Calculated properties

Hf(NMe2)4 adsorbed on bare monoclinic HfO2(001) (coverage 0.95 per nm², intact) was studied in RPA@PBEsol//r2SCAN+rVV10 (remark: not checked against measurements; partly dissociated, with a bond stretched by over 18%; the clean slab may have lower forms), where its energy of adsorption, negative when adsorption is favorable equals -4.91 eV. C2H4 on Ir(111) was studied in rev-vdW-DF2 (remark: this method missed its lab check), where its Ead (negative = bound) equals -1.39 eV and its energy of formation from CH4(g) and H2(g) equals 0.97 eV. Within optB88-vdW//rev-vdW-DF2, Mo(PF3)6 adsorbed on the Si-terminated (112) surface of tetragonal MoSi2 precovered with Si at 15.7 nm⁻² (cell cross-section 1.65 nm^2) (remark: the same calculation in rev-vdW-DF2 missed its lab check on clean surfaces; the surface itself rearranges; the layer rearranges into a lower form than its reference; the search may have missed a lower arrangement of the layer; the layer is metastable) is found to have an Ead (negative = bound) of -1.52 eV and a weakening of adsorption relative to the clean surface (positive if weaker) of -0.79 eV. Within RPBE, C2H2/c-TaN(100), clean surface, distorted (molecular adsorbate, areal density 0.65 nm⁻²) (remark: the same calculation in r2SCAN+rVV10 missed its lab check; may include a relaxation of the slab itself; the thin slab distorts; the surface is metastable, as it has a lower form; a bond of the surface opens) is found to have an energy of adsorption, negative when adsorption is favorable of -1.73 eV. Within RPBE-D3//r2SCAN+rVV10, ZrCl4 precursor or reactant on a fluorinated α-Al2O3(0001) surface with 15.3 bridging fluorine atoms per nm² (molecular adsorbate, areal density 0.73 nm⁻²) (remark: not checked against measurements) is found to have an energy of adsorption, negative when adsorption is favorable of -0.39 eV. Within rev-vdW-DF2//r2SCAN+rVV10, MoO2Cl2* on bixbyite Y2O3(111) fluorinated with 3.1 bridging F per nm² (molecular adsorbate, areal density 0.52 nm⁻²) (remark: not checked against measurements; at best metastable, as a reacted form is lower in r2SCAN+rVV10) is found to have an energy of adsorption, negative when adsorption is favorable of -2.17 eV. Within RPBE//rev-vdW-DF2, [CH3][N]1[SiH]2[N]([CH3])[C]12[CH3] adsorbed on Co(0001) (remark: the same calculation in rev-vdW-DF2 missed its lab check; some starts fell apart, so it may be short-lived) is found to have an Ead (negative = bound) of -2.28 eV and an energy of formation from CH4(g), NH3(g), SiH4(g) and H2(g) of 4.02 eV. Within RPBE//rev-vdW-DF2, Ir(acac)(CO)2 adsorbed on Al/Ir-terminated IrAl(110) (acac: acetylacetonate) (remark: the same calculation in rev-vdW-DF2 missed its lab check) is found to have an Ead (negative = bound) of -0.92 eV and a formation energy ΔEf with respect to solid iridium and gaseous CH4, H2O and H2 of 9.46 eV. Within RPBE//rev-vdW-DF2, N2H4 adsorbed on Mo(110) precovered with 6.2 O per nm² (1.12 nm² cell) (remark: the same calculation in rev-vdW-DF2 missed its lab check on clean surfaces) is found to have an Ead (negative = bound) of -0.68 eV and a weakening of adsorption relative to the clean surface (positive if weaker) of 0.24 eV. Within optB88-vdW//rev-vdW-DF2, Al(C2H5)2(hfac) adsorbed on Al-terminated θ-CuAl2(001) (hfac: hexafluoroacetylacetonate) (remark: the same calculation in rev-vdW-DF2 missed its lab check) is found to have an Ead (negative = bound) of -2.82 eV and a formation energy (reference states: Al(s), CH4(g), H2O(g), HF(g), H2(g)) of 7.36 eV. Within RPBE-D3//r2SCAN+rVV10, ZnEt2 adsorbed on Si0.5Ge0.5(100), with OH on each dimer's Si and H on its Ge, on alternate sides of the row (molecular adsorbate, areal density 0.82 nm⁻²) (remark: not checked against measurements; one random arrangement of the alloy; at best metastable, as a reacted form is lower in r2SCAN+rVV10) is found to have an energy of adsorption, negative when adsorption is favorable of -0.73 eV. SiH2(NMe2)2 adsorbed on hydroxylated anatase TiO2(001), with 4.7 terminal OH per nm² (molecular adsorbate, areal density 0.78 nm⁻²) was studied in RPBE-D3//r2SCAN+rVV10 (remark: not checked against measurements; the real surface's reconstruction is left out), where its energy of adsorption, negative when adsorption is favorable equals -0.97 eV. MoF6 adsorbed on β-Si3N4(0001) with 6.0 OH and 6.0 NH per nm² (coverage 0.67 per nm², intact) was studied in ωB97M-V//r2SCAN+rVV10 (remark: not checked against measurements; the surface is metastable, as it has a lower form; a bond of the surface opens), where its energy of adsorption, negative when adsorption is favorable equals -0.62 eV. Within rev-vdW-DF2//r2SCAN+rVV10, CHF3 adsorbate on a bare m-ZrO2(-111) slab (molecular adsorbate, areal density 0.75 nm⁻²) (remark: not checked against measurements) is found to have an energy of adsorption, negative when adsorption is favorable of -0.55 eV. CO adsorbate on a clean TiN(100) substrate (molecular adsorbate, areal density 0.86 nm⁻²) was studied in rev-vdW-DF2 (remark: the same calculation in r2SCAN+rVV10 missed its lab check; the program warned about an electronic state), where its energy of adsorption, negative when adsorption is favorable equals -0.86 eV. Within CCSD(T)-corrected RPA+rSE//r2SCAN+rVV10, SiCl4 adsorbed on an amorphous SiO2 surface carrying 4.1 F per nm² (molecular adsorbate, areal density 0.69 nm⁻²) (remark: not checked against measurements; one small patch, and a learned potential made the glass; the surface is metastable, as it has a lower form) is found to have an energy of adsorption, negative when adsorption is favorable of -0.43 eV. Within RPBE-D3//r2SCAN+rVV10, SiH3(NEt2) adsorbed on a free monolayer of MoS2 (molecular adsorbate, areal density 0.72 nm⁻²) (remark: not checked against measurements) is found to have an energy of adsorption, negative when adsorption is favorable of -0.55 eV. Sn(NMe2)4 adsorbed on AlN(0001), with NH2 on three in four of the top Al atoms and NH3 on the rest (coverage 1.00 per nm², intact) was studied in ωB97M-V//r2SCAN+rVV10 (remark: not checked against measurements; the slab has an unscreened polarization field), where its energy of adsorption, negative when adsorption is favorable equals -0.82 eV. EtSH adsorbed on a free monolayer of h-BN (molecular adsorbate, areal density 0.74 nm⁻²) was studied in HSE06-D3//r2SCAN+rVV10 (remark: not checked against measurements), where its energy of adsorption, negative when adsorption is favorable equals -0.34 eV. Hf(OMe)4 adsorbed on Si(100)-(2×1), with one OH and one H on each dimer, and every OH on the same side of the row (molecular adsorbate, areal density 0.85 nm⁻²) was studied in RPBE-D3//r2SCAN+rVV10 (remark: not checked against measurements; counts from the monomer, though the vapour can be largely dimers), where its energy of adsorption, negative when adsorption is favorable equals -1.05 eV. AlCl3/Pt(111), clean surface (molecular adsorbate, areal density 0.94 nm⁻²) was studied in RPA@PBEsol//r2SCAN+rVV10 (remark: not checked against measurements; counts from the monomer, though the vapour can be largely dimers), where its energy of adsorption, negative when adsorption is favorable equals -1.67 eV. GaEt3 adsorbed on bare Ru(0001) (molecular adsorbate, areal density 0.99 nm⁻²) was studied in rev-vdW-DF2 (remark: the same calculation in r2SCAN+rVV10 missed its lab check; at best metastable, as a reacted form is lower in r2SCAN+rVV10), where its energy of adsorption, negative when adsorption is favorable equals -1.86 eV. O3/Cu(111), clean surface (molecular adsorbate, areal density 1.14 nm⁻²) was studied in vdW-DF2 (remark: the same calculation in r2SCAN+rVV10 missed its lab check; at best metastable, as a reacted form is lower in r2SCAN+rVV10), where its energy of adsorption, negative when adsorption is favorable equals -2.46 eV. MeOH adsorbed on bare wurtzite ZnO(10-10) (molecular adsorbate, areal density 0.75 nm⁻²) was studied in rev-vdW-DF2//r2SCAN+rVV10, where its energy of adsorption, negative when adsorption is favorable equals -1.28 eV.